NaSr₂Ta₃O₉ in P-3c1, trigonal; DFT (r2SCAN); net magnetization: 0.00 μB per atom
Ag3TaSe4 in P-43m; hybrid DFT (HSE06); theoretical bandgap energy: 2.50 eV